First-principles data

formula & case & functional & remark & result \\
\hline
gaseous Ir(PF3)⁺ & triplet, cation of: (trifluorophosphine)iridium & PBE0-D3(BJ)//ωB97X-D3(BJ) & the singlet is spin-contaminated, so the true gap is probably about twice this & electronic energy difference (singlet minus triplet) 0.23 eV \\
SiO2 on fully strained Si0.5Ge0.5(001) (a∥ = a_Si) & Si dangling bond (backed by two Si and one Ge, a centre of the Pb family) near the interface, 0.9 Å into the Si0.5Ge0.5 from interface 1, total charge 0, reaction: Si• + H2 → Si-H + H & r2SCAN+rVV10 & one path at one site in one model; the released atom ends up bonded, not free; the same calculation in HSE06 missed its lab check & energy at the top of the minimum-energy path relative to the unreacted neutral dangling bond and isolated H2 1.11 eV; reaction energy ΔEr with non-interacting reactants and non-interacting products 1.22 eV \\
MoOCl4/a-SiO2 (2.1 OSiMe3 nm⁻², 2.1 OH nm⁻²) & coverage 0.69 per nm², intact & RPBE-D3//r2SCAN+rVV10 & not checked against measurements; one small patch, and a learned potential made the glass; the surface is metastable, as it has a lower form & adsorption energy, defined as E(adsorbate/surface) − E(surface) − E(free adsorbate) -0.63 eV \\
amorphous mixed oxide of indium, gallium and zinc in the atomic proportions 3:1:2 & O atom (neighbours Zn at 1.99 Å (which has 4 O), In at 2.14 Å (5 O), In at 2.30 Å (5 O), In at 2.39 Å (4 O); 2.97 Å from the defect) at an O vacancy (charge 0; the missing O was bonded to 3 In and 1 Zn; nearest metals Zn at 1.5 Å, In at 2.0 Å, In at 2.4 Å, In at 2.7 Å and In at 3.4 Å), 1 eV broadening, energy scale calibrated to ZnO's measured peak & r2SCAN with half a core hole & not checked against measurements; a learned potential made the glass; includes a lasting rearrangement of the glass & O K-edge σ_abs at peak 1 of 2 0.82 Mb; maximum cross-section σ_max of O K-edge absorption peak 2 of 2 1.04 Mb \\